crystal, space group, case, theory, remark, result
rutile GeO2, P42/mnm, "Zr on Ge's site, in its lowest form at each charge", DD-r2SCAN, not checked against measurements, "minimum principal component of the elastic dipole tensor for q = 0 (positive = expansive) 12.7 eV; intermediate principal elastic dipole component, charge 0 (sign convention: positive = expansive) 21.7 eV; maximum eigenvalue of the elastic dipole tensor P_ij for q = 0 (positive = expansive) 25.4 eV"
bixbyite diindium trioxide, Ia3̄, "magnesium-vacancy pair (MgIn–VIn), charge 0, spin 1, on the In site with 6 O at a mean 2.18 Å and the In site with 6 O at a mean 2.19 Å, about C1 symmetry, nucleus: In with 5 O at 2.09 to 2.16 Å, 2.97 Å from the atom with the most spin", HSE06, -, C_Q(¹¹⁵In) 324 MHz; η_Q 0.27; spin-up minus spin-down electron count in the atom's Voronoi cell 0.001 electrons; s-projected spin magnetization within the atom's PAW sphere -0.001 electrons; d-orbital spin population in the atom's PAW sphere 0.001 electrons
the reaction TaBr5* + SiH3* → TaBr4* + SiH3Br* on Si-terminated TaSi2(10-12), -, -, optB88-vdW//rev-vdW-DF2, this method puts whole depositions too far uphill, "energy change of the surface reaction, each species adsorbed on its own 0.35 eV"
oxygen vacancy with 2 incorporated hydrogen atoms near the interface of amorphous SiO₂ on amorphous InGaZnO₄, -, "z = 5.6 Å into amorphous SiO₂, with z = 0 at interface 1", HISS, one site in one model; one charge is only metastable; the passivant doesn't stay bonded at the defect; includes a wider rearrangement of the stack; an unsure charge correction; the same calculation in HSE06 missed its lab check, "ε(+4/+3) − E_VBM, a-InGaZnO₄ 5.08 eV"
amorphous SiO₂ with 4.1 OH/nm², -, "reaction [C2H3O2]* + MoF6 → F* + [C2H3O2]MoF5 at a full inhibitor layer of acetic acid (bound by AcOH + OH* → C2H3O2* + H2O; 3.4 per nm²), cell footprint 1.45 nm²", r2SCAN+rVV10, not checked against measurements; one patch of a glass that a learned potential made; the separated products may be too high; the slab has a lower form, reaction energy between isolated reactants and isolated products -0.19 eV
wurtzite GaN with Y on 8.33% of the cation sites, -, "(0001) film at +2% biaxial strain, one quasi-random Ga44Y4N48 cell, uniform polarization reversal through the layered hexagonal structure", r2SCAN+rVV10, -, V‡ per cation site 22.96 Å^3; transition-state c/a ratio 1.481; computed energy gap (at the transition state) 1.95 eV
gas-phase reaction Al(N(CH3)2)2(dmap) → Al(CH3N(CH2)CH2CH(CH3)O)(N(CH3)2) + HN(CH3)2, -, dmap: 1-dimethylamino-2-propoxide, transition-state theory on ωB97M-V//PBE0-D3(BJ) with Lindemann falloff, this method missed its lab check on main-group rates; the saddle lies below the separated products, log10 of the rate constant in s⁻¹ at 300 °C in 100 Pa of N₂ -2.6
second transition state in the aqueous cleavage of the Si-N bond of Si(OSiH3)2(NH2)-NHSiH3 (a cluster model of silicon oxynitride) by OH⁻, -, "3 further explicit waters, etchant at 1 mol/L, associative path; at this point: H transfer", ωB97M-V/SMD//B3LYP-D4, -, WBI(Si–N_leaving) 0.48; charge of the central Si in Knizia's intrinsic atomic orbital scheme 1.77 e; intrinsic atomic orbital (IAO) charge of the departing nitrogen -1.05 e
amorphous InGaZnO₄ with 6.9 OH/nm², -, "reaction O-GaEt2* + H2O → O-GaEt(OH)* + C2H6 (co-reactant's ligand exchange; following O-H* + GaEt3 → O-GaEt2* + C2H6; the grafted Ga is bonded to two O of the surface), cell cross-section 1.16 nm² parallel to the surface", transition-state theory on r2SCAN+rVV10, this method missed its lab check on barriers; a lower path may exist; one patch of a glass that a learned potential made, "lg(r/s⁻¹) per free surface site, gas → TS, 1 Torr, 200 °C -2.0; lg(r/s⁻¹) per free surface site, gas → TS, 1 Torr, 300 °C -1.4; lg(r/s⁻¹) per free surface site, gas → TS, 1 Torr, 400 °C -0.9"
interstitial H in a stack of monoclinic HfO2(001) between TaC(001) electrodes, -, "3.8 Å inside the electrode from interface 2, 7.5×10¹³ per cm²", HSE06, one site in one model; only its sign was checked against measurements, ΔSBH for electrons (positive = increase in effective work function) 0.01 eV
amorphous In-Ga-Zn oxide (In:Ga:Zn = 1:3:6), -, "O atom (bonded to 2 Ga and 2 Zn; to 1 Ga and 2 Zn without the defect; 2.74 Å from the defect) at interstitial H (charge -1; as H on metal; nearest metals Zn at 1.6 Å, Zn at 1.7 Å, Zn at 2.7 Å, Zn at 3.0 Å and Zn at 3.0 Å)", HSE06 on r2SCAN geometries, such values missed their lab check; a learned potential made the glass; usually not the lowest form at this charge, ¹⁷O C_Q -3.07 MHz
Cu self-adatom on Cu(100) with 25 at.% Ti in the outermost layer, -, -, PBEsol, the added element's arrangement is assumed, "nearest-neighbor Cu distance at the lowest-energy site 2.36 angstrom; perpendicular height over the clean surface's highest atom, in the most favorable site 1.37 angstrom; Bader charge at the most stable site -0.22 e; adatom local spin magnetic moment, magnitude, by Hirshfeld analysis at the energetically most favorable site 0.02 Bohr magnetons"